With DFT (PBEsol), we obtain for MgGeO3 (C2/m) a distance from germanium to the closest atom in its first coordination shell of 1.738 Å and a first-shell Ge bond distance (max.) of 1.738 Å.